DFT results

We ran DFT-PBEsol on the (11-20) surface of B2NP (R3m) (7.2 Å film) and found that its EA is 4.9 eV.

We ran DFT-PBEsol on the ordered Sn0.5Ge0.5(0 1 0) surface (Imm2) (6.6 Å film with H-terminated surfaces) and found that its EA is 3.6 eV.

When the beta-Si3N4(0001) surface (P6_3/m) (t_film = 5.9 Å) is calculated with DFT (LDA), the EA is 4.1 eV. As measured, Si3N4 (amorphous) has an electron affinity of 2.1 eV.

When the alpha-La2S3(0 1 0) surface (t_film = 8.2 Å) is calculated with DFT (LDA), the EA is 3.6 eV.